Calculated properties

Q: What does GFN1-xTB (tight binding) give for zirconium(IV) sulfide (space group P21/c, monoclinic) (uniaxial strain ε = +1.5% along [001])?
A: The hole effective mass mh* harmonically averaged over directions is 0.729 mₑ, the strain energy per atom is 0.710 meV atom⁻¹ and the stress along the uniaxial loading direction (positive for tension) is 0.761 GPa.

Task: estimate the r2SCAN meta-GGA result for Al2GeO4F2 (space group Pnma, orthorhombic).
Answer: hole effective mass mh* harmonically averaged over directions 2.120 mₑ

Task: estimate the DFT (PBEsol) result for Li2TaNbO6 (space group C2, monoclinic) (+2% axial strain along [010] at fixed cross-section).
Answer: hole effective mass mh* harmonically averaged over directions 1.488 mₑ, strain energy per atom 2.792 meV atom⁻¹ and stress along the uniaxial loading direction (positive for tension) 4.188 GPa

Task: estimate the DFT-LDA result for 3R-molybdenum diselenide ((0001)-plane biaxial strain: +0.75%).
Answer: hole effective mass mh* harmonically averaged over directions 0.844 mₑ, strain energy per atom 1.445 meV atom⁻¹ and mean in-plane stress σ∥ (positive = tensile) 1.680 GPa
In the lab, MoSe2 (phase not stated) shows a hole mass of 0.67 m_e (monolayer, spin-resolved, lighter of two spin-split valence bands).

Q: What does GLLB-SC give for NaInGeS4 (space group P63) (remark: doubtful)?
A: The hole effective mass mh* harmonically averaged over directions is 1.550 mₑ.

Task: estimate the DFT (PBE) result for Ba2SnTiO6 (space group P4/mmm, tetragonal) (cell parameters taken from Pb2SnTiO6) (remark: doubtful).
Answer: hole effective mass mh* harmonically averaged over directions 1.113 mₑ

Task: estimate the DFT (PBE) result for a sheet of GeSb2SeTe3 (remark: doubtful: the k-points may have missed a band edge, or a crossing of bands).
Answer: hole effective mass mh* harmonically averaged over directions 1.742 mₑ

Task: estimate the PBEsol+D3(BJ) result for In3GaP4 (space group R3m, rhombohedral).
Answer: hole effective mass mh* harmonically averaged over directions 0.158 mₑ

Task: estimate the DFT (PBEsol) result for Ca2TiSnO6 (space group P4/mmm, tetragonal) (at a pressure of 6 GPa) (remark: doubtful).
Answer: hole effective mass mh* harmonically averaged over directions 1.120 mₑ

Task: estimate the r2SCAN meta-GGA result for Al4Se3S (space group P3m1, trigonal).
Answer: hole effective mass mh* harmonically averaged over directions 0.490 mₑ

Task: estimate the r2SCAN meta-GGA result for GeSi7C8 (space group P3m1) (-2.25% uniaxial strain along [0001]).
Answer: hole effective mass mh* harmonically averaged over directions 0.703 mₑ

Q: What does r2SCAN meta-GGA give for Cd4SeTe3 (space group P3m1) (+2% biaxial strain in the (0001) plane)?
A: The hole effective mass mh* harmonically averaged over directions is 0.237 mₑ, the strain energy per atom is 5.339 meV atom⁻¹ and the mean in-plane stress σ∥ (positive = tensile) is 1.390 GPa.